First-principles data

Hf(OH)₃-NH₂ cluster (model of an oxidised hafnium nitride surface) at the second transition state of aqueous Hf-N cleavage by HF, 3 further explicit waters, etchant at 1 mol/L, a path on which the metal first binds the new group; at this point: Hf-N breaks
functional: ωB97M-V/SMD//B3LYP-D4
Hf(central)–N(leaving) Wiberg index: 0.13

second intermediate in the aqueous cleavage of the Hf-N bond of Hf(OH)3-NHHf(OH)3 (a cluster model of the oxidised surface of a nitride of Hf) by H3PO4, 3 further explicit waters, etchant at 1 mol/L, a path on which the metal first binds the new group; at this point: with the bond whole and a new group other than water on the metal
functional: ωB97M-V/SMD//B3LYP-D4
Hf(central)–N(leaving) Wiberg index: 0.54
intrinsic atomic orbital (IAO) charge on the Hf center: 1.71 e
partial charge on the leaving nitrogen from intrinsic atomic orbital analysis: -0.97 e